Within r²SCAN ΔSCF on r²SCAN+rVV10 geometries, a surface Mo atom (bonded to O and 10 Mo, and to 2 O of the adsorbate; 1.1 Å below the adsorbate-free surface's top heavy atom; Mo-O 2.10 Å, Mo-Mo 2.64 to 3.19 Å, Mo-adsorbate O 2.13 to 2.34 Å) beside intact adsorbed hexafluoroacetylacetone (enol) on Mo(110) surface with a 1/2 ML (2×1) oxygen overlayer in threefold sites (coverage 0.89 per nm²) (remark: its lab check passed, but had no case like this; at best metastable, as a reacted form is lower) is found to have a core-level Mo 3d5/2 binding energy (from the Fermi level, calibrated to one measured line) of 228.43 eV, a core-level Mo 3d5/2 binding-energy shift (relative to the substrate's own line) of 0.53 eV, an initial-state part of the Mo 3d5/2 shift (relative to the substrate's own line) of 0.63 eV and a final-state (screening) part of the Mo 3d5/2 shift (relative to the substrate's own line) of -0.10 eV.